Computed values

r²SCAN gives Ba8 Ni1 Sr6 [R3̄] a magnitude of e²qQ/h at the Ni site of 2.41 MHz and a maximum nickel nuclear quadrupole resonance (NQR) frequency of 1.21 MHz. r²SCAN gives BaIr2GaAs [I4mm] a magnitude of e²qQ/h at the Ir site of 168 MHz and a maximum iridium nuclear quadrupole resonance (NQR) frequency of 84.4 MHz. HSE06 gives Ag2 Cl8 Cu1 Rb3 [C2/m] a theoretical E_gap of 1.07 eV. r2SCAN + SOC gives rubidium tetrachloroaurate [C2/c] (remark: The holes are so heavy that they may hop rather than move in bands, which the calculation assumes) a S (undoped, τ ∝ 1/DOS, 900 K) of -20 μV K⁻¹.